Computed values

Task: estimate the rev-vdW-DF2 result for the reaction CH* → C* + H* on Ru(10-11) (remark: not checked against measurements).
Answer: surface reaction energy ΔE, each adsorbate in its own cell -0.12 eV

Q: What does RPBE//rev-vdW-DF2 give for the reaction CH2CH* + O* → C2H2* + OH* on Mo(321) (remark: not checked against measurements)?
A: The surface reaction energy ΔE, each adsorbate in its own cell is -0.46 eV.